First-principles data

Formula & Case & Method & Remark & Copper 2p3/2 core-electron binding energy shift (ΔCEBE) from the same level in the substrate [eV] \\
\hline
bare Cu2O(111) & surface Cu atom (bonded to O, and to N of the adsorbate; 0.3 Å below the adsorbate-free surface's top heavy atom) beside intact adsorbed SiMe3(NMe2), coverage 0.81 per nm² & HSE06 ΔSCF on r²SCAN+rVV10 geometries & its lab check passed, but had no case like this; another termination may be more stable; the surface is metastable, as it has a lower form; less sure for a transition metal in a compound & 0.35 \\